DFT results

When a beryllium substitutional in diamond (carbon) (charge state +1, total spin 3/2, approximate point group Td (-43m)) is calculated with r²SCAN on HSE06 geometries (remark: such values missed their lab check; not corrected for spin contamination; values under 150 MHz may be the supercell's), the electron spin dipole-dipole part of the fine-structure parameter D is 0.00 MHz and the absolute value of the rhombic ZFS parameter E (spin-spin part) is 0.00 MHz.